Sc on Si's site in α-quartz SiO2 [P3221] (charge +1, spin 1, about C1 symmetry, nucleus: Si with 4 O at 1.61 to 1.66 Å, 1.66 Å from the atom with the most spin) was studied in r2SCAN on HSE06 geometries (remark: a lower, rearranged state exists), where its integrated spin magnetization in the atom's Voronoi volume equals -0.002 electrons.
An O atom (bonded to 3 In and 1 Zn; 3.20 Å from the defect) at an O vacancy holding one H (charge +1; as H on metal; the missing O was bonded to 4 In; nearest metals In at 2.0 Å, In at 2.2 Å, In at 2.8 Å, In at 3.0 Å and In at 3.6 Å) in amorphous In-Zn-O with In:Zn = 5:1 was studied in HSE06 on r2SCAN geometries (remark: such values missed their lab check; a learned potential made the glass; the sign means little, as η is near 1), where its ¹⁷O C_Q equals -2.88 MHz.
Within r2SCAN-D4/SMD//B3LYP-D4, the aqueous H2O + Sn(OH)3(NHSn(OH)3) reaction that gives Sn(OH)3(NH2) + Sn(OH)4 (1 M undissociated species in pure water, implicit solvent only) (remark: checked against only a few measurements) is found to have a free energy of reaction ΔGr (T = 25 °C) of -23.2 kJ/mol.
the breakup of surface-bound CH3CCH2 into surface-bound CH3CCH and H fragments on (021)-oriented, Si-terminated C49 TiSi2 (crystal axes chosen so that a < c < b) was studied in harmonic transition-state theory on r2SCAN+rVV10//rev-vdW-DF2 (remark: the same calculation in rev-vdW-DF2 missed its lab check on barriers), where its log10 of the forward rate constant in s⁻¹ at 200 °C equals 8.5, its log10 of the forward rate constant in s⁻¹ at 300 °C equals 9.3, its log10 of the forward rate constant in s⁻¹ at 400 °C equals 9.8 and its log10 of the reverse rate coefficient in s⁻¹ per surface site at 300 °C, for unit coverages of the reacting species equals 7.3.
Interstitial O in alpha-Al2O3 [R-3c] (in its lowest form at each charge) was studied in DD-r2SCAN (remark: not checked against measurements), where its relaxation volume in charge state 0 equals 7.5 Å3, its rate of change of formation energy with (001) in-plane biaxial tensile strain at charge 0 equals -234 meV/%, its dE_f/dε for uniaxial stress ∥ [100] (ε > 0 in tension, q = 0, min. over orientations) equals -105 meV/% and its strain derivative of the defect formation energy for uniaxial stress along [100] (tensile strain positive), charge state 0, maximum over defect orientations equals -38 meV/%.
Within DD-RSH-CAM, substitutional Pd in diamond-cubic germanium (remark: a further charge may be stable; this method missed its lab check) is found to have a q_max (stable charge states) of 0.00 e.
The reaction Zr* + 4 F* + H(Me2amd)(g) → Zr vacancy + ZrF3(Me2amd)(g) + HF(g) (Me2amd = N,N'-dimethylacetamidinate) at a top Zr atom (originally bonded to 6 F) on ZrF4(-111) in the β phase (surface area of 1.80 nm² per cell) was studied in RPBE//r2SCAN+rVV10 (remark: r2SCAN+rVV10 missed its lab check on which materials etch), where its energy change of the overall reaction per etched atom equals 1.08 eV.
MeSH adsorbed on Mo(110), with half a layer of O in threefold hollows (2×1) (coverage 0.89 per nm², intact) was studied in rev-vdW-DF2 (remark: not checked against measurements; at best metastable, as a reacted form is lower in r2SCAN+rVV10), where its Ead (negative values indicate attraction to the surface) equals -1.07 eV.
Within transition-state theory on rev-vdW-DF2//r2SCAN+rVV10, RuO4 adsorbed on a full inhibitor layer of 1,2,4-triazole (bound by triazole → C2H2N3* + ½ H2; 5.4 per nm²) on bare Cu(111) (1.48 nm² cell, gas at 10 Pa) (remark: not checked against measurements; it binds more strongly between the inhibitors; with estimated vibrations) is found to have a log10 of the equilibrium site occupancy (fraction of sites) by the intact molecule at 250 °C, neglecting reactions of -8.3.
Within rev-vdW-DF2, the surface step Al(CH3)3* + TaF5* → Al(CH3)3F* + TaF4* on the aluminum-terminated (110) face of Al3Ta (remark: this method missed its lab check; further bonds break past the saddle) is found to have a transition-state energy relative to the separately adsorbed reactants of 1.80 eV.
Within rev-vdW-DF2, the elementary step CH2CHC* → CH2* + CHC* on the Co/Si termination of CoSi(100) in the presence of 15.4 preadsorbed Si atoms/nm² (in-plane cell area 1.17 nm²) (remark: not checked against measurements; the surface itself rearranges) is found to have a ΔEr (each adsorbed species calculated separately) of -0.22 eV.
An In atom (bonded to 5 O and 1 H; to 5 O without the defect; 2.03 Å from the defect) at interstitial H (charge -1; as H on metal; nearest metals Zn at 1.6 Å, In at 2.0 Å, In at 3.3 Å, Ga at 3.4 Å and In at 3.6 Å) in amorphous InGaZnO_x (In/Ga/Zn molar ratio 2/2/1) was studied in HSE06 on r2SCAN geometries (remark: such values missed their lab check, which had only other elements; a learned potential made the glass; usually not the lowest form at this charge; includes a lasting rearrangement of the glass), where its C_Q(¹¹⁵In) equals -200 MHz.
Within rev-vdW-DF2, the band of the bend of SiH bonded to Si (mixed with the bend of SiH bonded to three Si; one mode per cell) at the reacting site after the step SiH3* → SiH* + H2(g) (at two bonded surface atoms (Si-SiH3 and Si-H)) on (110)-oriented silicon with hydrogen surface termination outside the reaction site (in-plane cell area of 1.3 nm²) (remark: the product may have lower forms) is found to have a band position (harmonic approximation) of 601 cm^-1.
wurtzite AlN with Mg on 4.17% of the cation sites and Si on 4.17% of the cation sites (stress-free, one quasi-random Al44Mg2Si2N48 cell) was studied in HSE (remark: the same calculation in r2SCAN+rVV10 missed its lab check), where its high-frequency dielectric constant perpendicular to the c axis equals 4.13 and its ion-clamped dielectric constant parallel to c equals 4.31.
an isolated pair of neutral Be and Se atoms (lowest electronic state found, relative to the separate atoms) was studied in scalar-relativistic CCSD(T) (remark: not checked against measurements), where its pair interaction energy at an interatomic distance of 0.1 Å equals 9496.8 eV, its pair interaction energy at an interatomic distance of 0.125 Å equals 6585.8 eV, its pair interaction energy at an interatomic distance of 0.15 Å equals 4762.1 eV, its pair interaction energy at an interatomic distance of 0.2 Å equals 2710.9 eV, its pair interaction energy at an interatomic distance of 0.25 Å equals 1692.9 eV and its pair interaction energy at an interatomic distance of 0.3 Å equals 1141.3 eV.
An O atom (of a hydroxyl; neighbours Zn at 2.11 Å (which has 4 O), In at 2.26 Å (6 O), In at 2.28 Å (5 O); H at 0.977 Å; 0.98 Å from the defect) at interstitial H (charge +1; as a hydroxyl; nearest metals In at 2.6 Å, In at 2.7 Å, Zn at 2.9 Å, In at 2.9 Å and In at 3.1 Å) in amorphous InGaZnO_x (In/Ga/Zn molar ratio 3/1/1) was studied in HSE06 on r2SCAN geometries (remark: such values missed their lab check; a learned potential made the glass), where its ¹⁷O C_Q equals -5.69 MHz and its η (EFG) equals 0.81.
Within r2SCAN ΔSCF on r2SCAN+rVV10 geometries, a B atom (bonded to 3 F, and to O of the surface) of intact adsorbed BF3 on Ru(0001), with a quarter layer of O in hcp hollows (2×2) (coverage 0.99 per nm²) (remark: its lab check passed, but had no case like this) is found to have an EB(B 1s) (EF = 0, calibrated to one experimental line) of 193.22 eV.
Within ωB97M-V//ωB97X-D3(BJ), gaseous IrS3 (name: iridium trisulfide) (remark: spin-contaminated) is found to have a multiplicity of the most stable spin state of 2.
Within PBE0-D3(BJ)//ωB97X-D3(BJ), the gas-phase dissociative electron attachment e⁻ + GeMe3(NC4H8) → GeMe3 + NC4H8⁻ (ligand: pyrrolidino) (remark: not checked against measurements) is found to have a thermochemical threshold Eth(0 K) of 2.63 eV.
Within r²SCAN, an O atom (bonded to 2 In and 2 Zn; 3.42 Å from the defect) at interstitial H (charge -1; as a hydroxyl; nearest metals Ga at 2.3 Å, Ga at 2.4 Å, Zn at 2.4 Å, In at 2.6 Å and Zn at 2.7 Å) in InGaZnO4 in the amorphous state (remark: such values missed their lab check; a learned potential made the glass; it may ionize in a larger cell; metals trap two of the electrons, and in HSE06 such forms are almost never as stable as charge +1; includes a lasting rearrangement of the glass) is found to have a ¹⁷O C_Q of 3.33 MHz and a η (EFG) of 0.67.
interstitial O in non-crystalline In-Zn oxide of metal ratio In:Zn = 1:3 (at a site where it rests at charge 0 as a peroxide ion, with O bonded to Zn at 2.00 Å, Zn at 2.08 Å, Zn at 2.22 Å, and O bonded to Zn at 2.04 Å, In at 2.13 Å, Zn at 2.13 Å) was studied in HISS (remark: a learned potential made the glass; not checked against measurements, and a related check on crystals missed; a single hole may be bound too weakly; one site in one model; a lower form of another sort isn't counted), where its (0/-1) acceptor level below the conduction band equals 0.63 eV, its (-1/-2) double acceptor level below the conduction band equals 1.20 eV, its (0/-1) acceptor level above the valence band equals 2.18 eV and its (-1/-2) double acceptor level above the valence band equals 1.61 eV.
Within r²SCAN, an In atom (neighbours O at 2.12, 2.12, 2.25, 2.27, 2.30 and 2.31 Å; nearest metal Zn at 3.10 Å; 5.13 Å from the defect) at an O vacancy (charge +1; the missing O was bonded to 1 In, 1 Ga and 1 Zn; nearest metals Ga at 2.0 Å, Zn at 2.2 Å, In at 2.3 Å, In at 2.9 Å and Zn at 3.2 Å) in amorphous InGaZnO_x (In/Ga/Zn molar ratio 2/1/3) (remark: a learned potential made the glass; this form is never the stable one in HSE06) is found to have a s-like net spin within the atom's PAW radius of 0.004 electrons, a p-orbital spin population in the atom's PAW sphere of 0.001 electrons and a d-orbital spin population in the atom's PAW sphere of 0.001 electrons.
the gas-phase reaction [GaH2(NH2)]2 → 2 GaH2(NH2) was studied in a collision-limit estimate on ωB97M-V//PBE0-D3(BJ) (remark: not checked against measurements), where its log₁₀ of the upper-bound high-pressure-limit rate coefficient in s⁻¹ at 200 °C equals -1.0, its log₁₀ of the upper-bound high-pressure-limit rate coefficient in s⁻¹ at 300 °C equals 2.6 and its log₁₀ of the upper-bound high-pressure-limit rate coefficient in s⁻¹ at 400 °C equals 5.0.
interstitial O at the coincidence interface of C54 TiSi2(001) with bcc Ta(110) (most stable site, one solute atom per 1.18 nm², matched at 6:15 surface cells, rotated by 10.7°, Ta strained by 1.6% and 0.2%, with a the shortest axis and c the longest) was studied in r²SCAN (remark: an idealized interface, with no sites tried inside the Ta), where its d_min(O-Ta) at the O solute equals 2.03 Å, its d_min(O-Ti) at the O solute equals 2.36 Å, its O solute charge from Bader analysis equals -1.42 e and its oxygen solute atomic volume from Voronoi analysis equals 10.5 Å3.
An O atom (bonded to 4 In; to 3 In without the defect; 3.56 Å from the defect) at interstitial H (charge -1; as H on metal; nearest metals In at 1.8 Å, In at 1.8 Å, In at 3.2 Å, In at 3.3 Å and In at 3.5 Å) in amorphous InGaZnO_x (In/Ga/Zn molar ratio 10/1/1) was studied in LAK on r2SCAN geometries (remark: such values missed their lab check; a learned potential made the glass; usually not the lowest form at this charge; includes a lasting rearrangement of the glass), where its ¹⁷O C_Q equals -3.45 MHz.
Ti(N(CH3)2)2(HCl)(NH)Cl adsorbed on N/Ti-terminated TiN(100) was studied in rev-vdW-DF2 (remark: this method missed its lab check), where its formation energy E_f with respect to solid titanium and gaseous CH4, NH3, HCl and H2 equals -2.63 eV.
Within rev-vdW-DF2 on r2SCAN+rVV10 geometries, one triplet O2 molecule in hydrogenated amorphous carbon (a-C:H) with 36% H (modelled as C96H54) (at one cell's bottleneck, in a ring of 21 C atoms, centred 1.44 Å from the nearest atom of the undisturbed glass, closest contact O to H 1.94 Å) (remark: not checked against measurements; the glass is a bond-switching model; the search can miss sites where the gas takes an electron or reacts) is found to have a permeation activation energy EP (maximum along the most favorable pathway through the glass, measured from the free gas) of 1.01 eV.
Within r2SCAN-D4/SMD//B3LYP-D4 with 12 explicit outer waters, the aqueous equilibrium [Sc(H2O)7]³⁺ + H3SiO4⁻ ⇌ [Sc(H3SiO4)(H2O)5]²⁺ + 2 H2O (ligand, in any protonation state: silicate) (remark: the same calculation in ωB97M-V/SMD missed its lab check; the method's mean absolute error on like measurements is 1.9 log units) is found to have a log K for binding at 25 °C of 6.5.
CH3CHCH adsorbed on Al-terminated γ-TiAl(110) was studied in RPBE//rev-vdW-DF2 (remark: the same calculation in rev-vdW-DF2 missed its lab check), where its E_f (vs. CH4(g), H2(g)) equals 3.45 eV.
Within HSE06 + Boltzmann transport with a constant mean free path, Pd4S [P-421c] (r2SCAN structure) (remark: the same calculation in r2SCAN missed its lab check; the mean Hall coefficient's sign depends on the scattering that is assumed) is found to have a low-field Hall coefficient R0 for H ∥ a at T = 295 K of 1.65 ×10⁻¹⁰ m³/C, a low-field ordinary RH (295 K, H ∥ c) of 0.738 ×10⁻¹⁰ m³/C and an ordinary ⟨RH⟩ (295 K, B → 0, orientation average) of 1.35 ×10⁻¹⁰ m³/C.
The reaction [C2H3O2]* + Ru(cymene)(chd) → [C2H3O2]Ru(cymene)* + chd (Ru(cymene)(chd) = (1,3-cyclohexadiene)(p-cymene)ruthenium) at a full inhibitor layer of acetic acid (bound by AcOH + NH2* → C2H3O2* + NH3; 4.3 per nm²), less one molecule per cell, on NH2/NH-terminated amorphous Si3N4 (4.3 NH2/nm², 4.3 NH/nm²) (surface cell area 1.16 nm², p = 10 Pa) was studied in transition-state theory on optB88-vdW//r2SCAN+rVV10 (remark: not checked against measurements; from a constrained structure, not a true saddle; its edge-sharing tetrahedra may be unusually reactive; one patch of a glass that a learned potential made; the slab has a lower form; the true top may be higher; with estimated vibrations), where its common logarithm of the forward reaction rate coefficient (per second, from the adsorbed state) at 250 °C equals -15.3.
Within LDA on r2SCAN+rVV10 geometries, bulk w-Al0.67Sc0.33N (ordered alloy with zigzag chains of the rarer cation, at -1% biaxial strain in its (0001) plane) (remark: not checked against measurements) is found to have a computed bandgap of 2.87 eV.